Relaxed structures from a DFT study of the aqueous cleavage of the Ge-O bond of GeH2(GeH3)-OH (a cluster model of germanium) by acid hydrolysis with H3O⁺; 3 further explicit waters

They can include metastable forms and fragments. Learned potentials proposed many of the starting structures.

The reactants' complex (2 Ge, 15 H and 5 O atoms, charge +1, singlet), relaxed in B3LYP-D4 in a continuum of water:
22
pbc="F F F"
Ge -1.195 1.826 -0.972
Ge -2.095 0.884 1.086
O -0.968 -0.572 1.589
O -0.93 -2.425 -0.147
O 0.908 -1.598 -1.93
O 2.358 0.37 -0.591
O 1.484 0.03 1.982
H 0.177 2.457 -0.683
H -1.058 0.71 -2.02
H -2.17 2.905 -1.473
H -1.999 1.757 2.345
H -3.443 0.159 0.981
H -0.949 -1.35 0.904
H 0.011 -0.307 1.772
H -0.242 -2.16 -0.819
H -0.638 -3.278 0.21
H 0.442 -1.152 -2.654
H 1.433 -0.887 -1.494
H 2.099 1.25 -0.913
H 3.317 0.321 -0.732
H 1.862 0.202 1.084
H 1.596 0.858 2.476

The products' complex (2 Ge, 15 H and 5 O atoms, charge +1, singlet), relaxed in B3LYP-D4 in a continuum of water:
22
pbc="F F F"
Ge -2.304 -0.598 0.05
Ge -0.846 -1.947 -1.36
O 0.279 2.655 -0.016
O 0.917 -1.23 -1.203
O 1.823 -1.139 1.187
O 1.107 1.143 -2.081
O 0.428 0.983 2.207
H -2.143 0.881 -0.331
H -3.755 -1.051 -0.186
H -1.925 -0.812 1.526
H -1.051 -1.83 -2.876
H -0.597 -3.394 -0.915
H -0.464 0.694 2.462
H 0.308 2.088 0.789
H 1.02 -0.266 -1.573
H -0.662 2.85 -0.146
H 1.613 -1.938 1.696
H 1.332 -0.403 1.632
H 2.019 1.396 -2.292
H 0.825 1.738 -1.332
H 0.794 1.404 3.001
H 1.284 -1.225 -0.24

An intermediate (2 Ge, 15 H and 5 O atoms, charge +1, singlet), relaxed in B3LYP-D4 in a continuum of water:
22
pbc="F F F"
Ge 1.226 -0.243 1.267
Ge -0.086 -1.873 0.019
O -0.94 -0.622 -1.312
O -0.433 3.03 -0.516
O 0.783 -3.635 1.437
O -2.5 1.196 -0.238
O 0.75 1.178 -2.213
H 2.481 0.119 0.451
H 0.375 1.02 1.484
H 1.642 -0.833 2.625
H -1.424 -2.374 0.564
H 0.574 -2.733 -1.059
H -0.259 0.001 -1.727
H 0.065 3.138 0.31
H -1.603 0.005 -0.876
H -0.611 3.933 -0.825
H 1.742 -3.748 1.326
H 0.667 -3.443 2.382
H -1.843 1.931 -0.26
H -2.686 1.047 0.702
H 1.649 0.989 -1.899
H 0.429 1.915 -1.642
